LaAuGaAl2 intermetallic, (100) film, ~9 Å thick ({100} of the parent tetragonal lattice) by HSE06 -> work function 4.1 eV
barium bismuth iodide Ba2BiI in No. 166, (11-20) face, slab thickness = 12.6 Å by HSE06 (remark: doubtful: it includes the strain energy of another functional's geometry) -> surface energy 0.5 J/m2
kesterite CZTS, Ta-for-Zn substitution, substitution level 1/5 by r²SCAN+SOC -> substitution energy 1.7 eV
NiCu3 intermetallic in No. 123 by r²SCAN+rVV10 -> formation energy 0.0 eV/atom
SeTe2 in No. 160, neutral missing Te atom (6-fold site), periodic cell with 48 atoms by TM -> computed widest gap near the Fermi level 0.532 eV, computed gap between filled and empty levels 0.532 eV
boron monoselenide (BSe), C-for-B substitution in a sheet, substitution level 1/32 by PBEsol -> computed widest gap near the Fermi level 2.002 eV, computed gap between filled and empty levels 0.000 eV
lanthanum aluminum tungsten oxide LaAlWO6 in No. 149, Ti-for-La substitution, substitution level 1/6 by r2SCAN -> substitution energy 4.2 eV
SnCdSe2 in P4/mmm, Ga substituting for Cd, 1 in 8 by PBEsol -> substitution energy 0.1 eV
Ti10PdPt intermetallic in No. 12 by PBEsol -> bulk modulus 138 GPa
NbRh3 in Pm-3m, (311) surface, 4.6 Å film by r2SCAN -> density of states within about 0.2 eV of the Fermi level 1.040 states/eV per atom
Hf2Au3, (110) film, about 7 Å thick, with Hg for the outermost Au by HSE06 -> computed band gap 0.0 eV
calcium zirconium tin nitride Ca2ZrSnN4 in No. 10 by MACE-MPA-0 (machine-learned potential) -> volume 13 Å³/atom